Calculated properties

With DFT-r2SCAN, we obtain for Ni2ScLuB8 (space group Amm2) a density of 6.55 g/cm³, a cohesive energy of 6.19 eV/atom and a states at Fermi level of 0.309 per eV per atom.
With r2SCAN+rVV10, we obtain for LiGe2N3 (space group Cmc2_1) a density of 4.94 g/cm³, an energy above competing phases of 39 meV/atom and a cohesive energy of 4.49 eV/atom.